With DFT (PBE), we obtain for NiAgAl3 in P3m1 ((0001)-plane biaxial strain: +2.4%) a volume per atom of 16.5 Å³ per atom.
Calculations on AuCuSn8 in C222 (-1% uniaxial strain parallel to [100]) with r2SCAN meta-GGA yield a N(E) within ~0.2 eV of EF of 0.413 states/eV per atom.